DFT results

aluminum nitride, titanium replacing aluminum next to yttrium replacing aluminum (Ti_Al–Y_Al), in its lowest form at each charge; r2SCAN meta-GGA (remark: not checked against measurements); lowest diagonal component of the elastic dipole tensor in its principal axes, for charge state -1 and a Fermi level at the valence band edge (positive if it swells the crystal): 7.1 eV; middle principal elastic dipole moment at charge -1, Fermi level at VBM (sign convention: positive expands the crystal): 34.4 eV; largest principal value of the elastic dipole tensor in charge state -1 with the Fermi level at the VBM (positive for lattice expansion): 34.7 eV
zinc-blende GaAs (F-43m), Sn on Ga's site next to a vacancy of Ga, in its lowest form at each charge; DD-r2SCAN; lowest diagonal component of the elastic dipole tensor in its principal axes, for charge state -2 and a Fermi level at the valence band edge (positive if it swells the crystal): -2.7 eV; middle principal elastic dipole moment at charge -2, Fermi level at VBM (sign convention: positive expands the crystal): -2.0 eV; largest principal value of the elastic dipole tensor in charge state -2 with the Fermi level at the VBM (positive for lattice expansion): -1.4 eV
zinc oxide, indium replacing zinc next to lithium replacing zinc (In_Zn–Li_Zn), in its lowest form at each charge; r2SCAN meta-GGA (remark: not checked against measurements); lowest eigenvalue of the elastic dipole tensor in charge state 0 (positive for lattice expansion): 1.7 eV; middle principal value of the elastic dipole tensor Pij at q = 0 (positive = expands the crystal): 3.8 eV; largest principal value of the elastic dipole tensor in charge state 0 (positive for lattice expansion): 4.1 eV
silicon, sulfur on a lattice site next to a carbon interstitial defect (S_Si–Cᵢ), in its lowest form at each charge; r2SCAN meta-GGA; lowest diagonal component of the elastic dipole tensor in its principal axes, for charge state +1 and a Fermi level at the valence band edge (positive if it swells the crystal): -3.8 eV; middle principal elastic dipole moment at charge +1, Fermi level at VBM (sign convention: positive expands the crystal): 0.7 eV; largest principal value of the elastic dipole tensor in charge state +1 with the Fermi level at the VBM (positive for lattice expansion): 14.4 eV
hafnium oxide (Pca2₁, no. 29), yttrium replacing hafnium next to a hydrogen interstitial defect (Y_Hf–Hᵢ), in its lowest form at each charge; HSE06 hybrid DFT (remark: not checked against measurements); lowest diagonal component of the elastic dipole tensor in its principal axes, for charge state -2 and a Fermi level at the valence band edge (positive if it swells the crystal): 5.7 eV; middle principal elastic dipole moment at charge -2, Fermi level at VBM (sign convention: positive expands the crystal): 11.7 eV; largest principal value of the elastic dipole tensor in charge state -2 with the Fermi level at the VBM (positive for lattice expansion): 23.4 eV
rutile tin dioxide (P4₂/mnm, no. 136), gallium replacing tin next to indium replacing tin (Ga_Sn–In_Sn), in its lowest form at each charge; r2SCAN meta-GGA (remark: the supercell may bias an open shell's anisotropy; not checked against measurements); lowest diagonal component of the elastic dipole tensor in its principal axes, for charge state -1 and a Fermi level at the valence band edge (positive if it swells the crystal): -1.5 eV; middle principal elastic dipole moment at charge -1, Fermi level at VBM (sign convention: positive expands the crystal): 0.4 eV; largest principal value of the elastic dipole tensor in charge state -1 with the Fermi level at the VBM (positive for lattice expansion): 1.4 eV
alpha-quartz germanium dioxide, zirconium interstitial defect (Zrᵢ), in the lowest form on its migration path; HSE06 hybrid DFT (remark: a rival form or path lies close; not checked against measurements); lowest diagonal component of the elastic dipole tensor in its principal axes, for charge state +4 and a Fermi level at the valence band edge (positive if it swells the crystal): -7.2 eV; middle principal elastic dipole moment at charge +4, Fermi level at VBM (sign convention: positive expands the crystal): -3.2 eV; largest principal value of the elastic dipole tensor in charge state +4 with the Fermi level at the VBM (positive for lattice expansion): 2.0 eV
alpha-quartz silica, magnesium replacing silicon next to phosphorus replacing silicon (Mg_Si–P_Si), in its lowest form at each charge; HSEsol (remark: the supercell may bias an open shell's anisotropy; not checked against measurements); lowest eigenvalue of the elastic dipole tensor in charge state 0 (positive for lattice expansion): -1.3 eV; middle principal value of the elastic dipole tensor Pij at q = 0 (positive = expands the crystal): -1.1 eV; largest principal value of the elastic dipole tensor in charge state 0 (positive for lattice expansion): 6.1 eV
cubic Sc2O3 (Ia-3), interstitial In, in the lowest form on its migration path; DFT (PBEsol) (remark: a rival form or path lies close; not checked against measurements); lowest diagonal component of the elastic dipole tensor in its principal axes, for charge state +3 and a Fermi level at the valence band edge (positive if it swells the crystal): 16.1 eV; middle principal elastic dipole moment at charge +3, Fermi level at VBM (sign convention: positive expands the crystal): 16.1 eV; largest principal value of the elastic dipole tensor in charge state +3 with the Fermi level at the VBM (positive for lattice expansion): 18.8 eV
alpha-beryllium oxide, gallium replacing beryllium next to a beryllium vacancy defect (Ga_Be–Vac_Be), in the lowest form on its migration path; r2SCAN meta-GGA (remark: a rival form or path lies close; not checked against measurements); lowest diagonal component of the elastic dipole tensor in its principal axes, for charge state -1 and a Fermi level at the valence band edge (positive if it swells the crystal): 3.9 eV; middle principal elastic dipole moment at charge -1, Fermi level at VBM (sign convention: positive expands the crystal): 19.9 eV; largest principal value of the elastic dipole tensor in charge state -1 with the Fermi level at the VBM (positive for lattice expansion): 20.4 eV
monoclinic zirconia (P2₁/c, no. 14), germanium replacing zirconium next to germanium replacing zirconium (Ge_Zr–Ge_Zr), in its lowest form at each charge; DD-r2SCAN (remark: not checked against measurements); lowest eigenvalue of the elastic dipole tensor in charge state 0 (positive for lattice expansion): -20.7 eV; middle principal value of the elastic dipole tensor Pij at q = 0 (positive = expands the crystal): -12.3 eV; largest principal value of the elastic dipole tensor in charge state 0 (positive for lattice expansion): 3.0 eV
zinc-blende InP (F-43m), C on P's site next to Si on In's site, in its lowest form at each charge; DD-r2SCAN; lowest eigenvalue of the elastic dipole tensor in charge state 0 (positive for lattice expansion): -20.6 eV; middle principal value of the elastic dipole tensor Pij at q = 0 (positive = expands the crystal): -17.6 eV; largest principal value of the elastic dipole tensor in charge state 0 (positive for lattice expansion): -17.6 eV